Simulation summary

HSE06 + SOC gives copper(III) oxide (space group Fdd2, no. 43) a Seebeck coefficient S of the undoped material at 900 K of -675 μV/K.
r2SCAN meta-GGA gives V<sub>Ti</sub><sup>×</sup> in α-TiY<sub>2</sub>O<sub>5</sub> (Ti-rich regime) a ΔE<sub>f</sub> without atomic relaxation of 16.57 eV and a change in total magnetic moment of 2 μB.
r2SCAN meta-GGA predicts that the 197Au Mössbauer spectrum of Sr2Pd4AuAs3 (space group P-4m2) has a nuclear quadrupole splitting of Au of 1.13 mm/s, an EFG V<sub>zz</sub> (Au) of 10.6 ×10²¹ V/m² and an asymmetry parameter η of the Au EFG tensor of 0.00.
r2SCAN with HSE06 band edges predicts that Cl<sub>O</sub> in ordered Mg<sub>0.125</sub>Zn<sub>0.875</sub>O (space group Cm, no. 8) (Wyckoff position 2a at (0.28, 0, 0.67), chemical potentials most favourable to the defect) (remark: further charges may be stable) has an E<sub>form</sub> at the VBM (q = 0) of 0.90 eV.
r2SCAN meta-GGA predicts that Ta<sub>2</sub>HfN<sub>4</sub> (space group Cmcm, no. 63) has an energy of the lowest-lying plasmon of 16.72 eV and a spectral extent of optical hyperbolicity of 0.00 eV.
r2SCAN meta-GGA predicts that cubic dysprosium oxide (600 K) has a cutoff frequency for 50% of the phonon heat transport of 47 1/cm and a cutoff frequency for 90% of the phonon heat transport of 115 1/cm.
r2SCAN meta-GGA gives Sn<sub>2</sub>La<sub>3</sub> (space group P4/mbm, no. 127) an average Bader volume of La of 29.8 Å^3 and an average Bader volume of Sn of 39.7 Å^3.
r2SCAN with HSE06 band edges gives Ni<sub>Nb</sub> in foordite tin niobate a charge-state transition level (-2/-3) referenced to the VBM of 0.30 eV.
r2SCAN with HSE06 band edges predicts that Sc<sub>Hf</sub> in m-hafnium oxide (Δμ at the growth limit of lowest defect ΔH<sub>f</sub>) has an E<sub>form</sub> at the VBM (q = +1) of 0.94 eV, an E<sub>form</sub> at the VBM (q = 0) of 1.64 eV and an E<sub>form</sub> at the VBM (q = -1) of 2.46 eV.
r2SCAN meta-GGA predicts that IrThSi<sub>3</sub> (space group I4mm, no. 107) has a magnitude of the Ir quadrupole coupling constant of 85.6 MHz and a position of the highest-frequency peak in the iridium NQR spectrum of 42.8 MHz.
r2SCAN+rVV10 with HSE06 band edges predicts that a vertical BiOBr/SnSe<sub>2</sub> heterostructure of monolayers has a conduction band offset ΔE<sub>c</sub> (positive if lower in the bottom layer) of 0.125 eV.
r2SCAN meta-GGA predicts that AmK<sub>2</sub>TeO<sub>6</sub> (space group Fm-3m, no. 225) has a d<sub>NN</sub>(Te–O) of 1.93 Å, a d<sub>NN</sub>(Am–O) of 2.21 Å and a d<sub>NN</sub>(K–O) of 2.93 Å.